Computed values

With HSE06, on the structure from r2SCAN+U, we obtain for inverse trirutile Cr₂WO₆ (space group P4₂/mnm, #136) an electronic permittivity in HSE06 of 5.64.

Calculations on MoTeSe (space group Pnma, #62) with HSE06, on the structure from r2SCAN+rVV10 yield an electronic permittivity in HSE06 of 13.29.

With HSE06, on the structure from r2SCAN+rVV10, we obtain for Sn4O3S (space group R3) an electronic permittivity in HSE06 of 7.84.

With HSE06, on the structure from r2SCAN+rVV10, we obtain for 2H-MoSe2 (space group P63/mmc) an electronic permittivity in HSE06 of 12.56. When it is measured, the electronic permittivity is 17.1 (2H, in the basal plane, infrared reflectivity).